| crystal | system | functional | remark | result |
|---|---|---|---|---|
| hydroxylated α-cristobalite SiO<sub>2</sub>(101) with 4.9 single silanols per nm² | reaction O-H* + Si(nPr)Cl3 → O-Si(nPr)Cl2* + HCl (first ligand exchange), lateral cell area of 1.63 nm² | r²SCAN+rVV10 | - | zero-point energy correction to the activation energy from the adsorbed state 0.02 eV; zero-point energy correction to the transition-state energy relative to the separated reactants 0.04 eV; ΔZPE_ads before reaction 0.01 eV; zero-point correction to ΔE<sub>rxn</sub>, from the separated reactants to the separated products -0.10 eV |
| H-terminated Si<sub>0.5</sub>Ge<sub>0.5</sub>(001)-(2×1), pseudomorphically strained to Si (−2.0%) | reaction H* + H* → H2(g) (recombinative desorption) at the two atoms of one dimer (Si-H and Si-H), lateral cell area of 2.36 nm² | r²SCAN+rVV10 | one random arrangement of the alloy | zero-point energy difference between transition state and initial state -0.10 eV; change in zero-point energy on reaction to the separated products -0.16 eV |